At the r2SCAN+U level, MgMn4Ta4Nb4O24 (P1) shows an elastic constant C44 of 44.2 GPa, an elastic constant C55 of 69.0 GPa, an elastic constant C66 of 75.6 GPa, an elastic constant C14 of 1.2 GPa, an elastic constant C15 of 0.9 GPa and an elastic constant C16 of -5.4 GPa.
At the r2SCAN+U level, V2OF5 (P1) shows an elastic constant C44 of 27.2 GPa, an elastic constant C55 of 87.6 GPa, an elastic constant C66 of 26.1 GPa, an elastic constant C14 of 3.3 GPa, an elastic constant C15 of 0.5 GPa and an elastic constant C16 of -15.6 GPa.
At the r2SCAN+U level, inverse spinel diiron nickel tetraoxide (Imma) shows an elastic constant C44 of 85.3 GPa, an elastic constant C55 of 90.3 GPa and an elastic constant C66 of 60.6 GPa.
According to DFT (r2SCAN), Y2Sc3Ru2 (C2/m) has an elastic constant C11 of 100 GPa, an elastic constant C12 of 70.3 GPa, an elastic constant C13 of 45.8 GPa, an elastic constant C22 of 106 GPa, an elastic constant C23 of 62.9 GPa and an elastic constant C33 of 110 GPa.